First-principles data

[PBE0] thorium hafnium oxide ThHf2O6 (P-31m): theoretical bandgap energy = 6.95 eV
[r²SCAN+rVV10] barium aluminum selenide Ba2Al2Se5 (Pbca): theoretical bandgap energy = 2.91 eV
[r²SCAN+rVV10] dilanthanum triselenide (Pnma): theoretical bandgap energy = 0.84 eV [experiment: La2Se3 (I-43d): band gap = 2.3 eV]
[HSE06] bismuth gold tantalum oxide Bi12AuTa3O28 (P1): theoretical bandgap energy = 1.79 eV
[r2SCAN] scandium nickel silicide Sc2NiSi2 (C2/m): theoretical bandgap energy = 0.00 eV
[r2SCAN] nickel silicide Ni13Si3 (Im-3m): theoretical bandgap energy = 0.00 eV
[r2SCAN] Ca2CO4 (Pnma): theoretical bandgap energy = 5.83 eV
[r2SCAN] C14 Laves phase Au2K (P63/mmc): theoretical bandgap energy = 0.00 eV
[r²SCAN+rVV10] ordered Ta0.5Nb2.5O12P2F (P21/c): theoretical bandgap energy = 3.11 eV
[r2SCAN] MgPd2Sn intermetallic (I4/mmm): theoretical bandgap energy = 0.00 eV
[r2SCAN] V5S9 (P-3m1): theoretical bandgap energy = 0.00 eV
[HSE06] AlBeZnAgTe4 (I-4): theoretical bandgap energy = 2.50 eV
[HSE06] Li4Cu2AlSn2BS10 (P2221): theoretical bandgap energy = 2.46 eV
[r2SCAN] gadolinium titanium oxide Gd7Ti5O20 (P1): theoretical bandgap energy = 0.46 eV
[r2SCAN] Fe2Ga intermetallic (P-3m1): theoretical bandgap energy = 0.00 eV
[HSE06] La4O5Te (I-4m2): theoretical bandgap energy = 2.09 eV
[HSE06] calcium magnesium molybdenum oxide Ca2MgMoO6 (R3): theoretical bandgap energy = 3.93 eV
[r2SCAN] ordered SrGe0.25Si0.75O4H2 (P1): theoretical bandgap energy = 5.41 eV
[HSE06] bismuth molybdenum oxide Bi6Mo2O15 (P1): theoretical bandgap energy = 3.44 eV
[HSE06] lead gallium titanium oxide PbGa8Ti7O28 (P1): theoretical bandgap energy = 4.14 eV
[HSE06] magnesium niobium nitride Mg2NbN3 (C2/c): theoretical bandgap energy = 2.38 eV
[r²SCAN+rVV10] La32CTe23 (I-4): theoretical bandgap energy = 0.00 eV
[DD-r²SCANH with spin-orbit coupling] LiIn5Se8 (P-42m): theoretical bandgap energy = 1.96 eV
[r2SCAN] Co2FeSi (Fm-3m): theoretical bandgap energy = 0.00 eV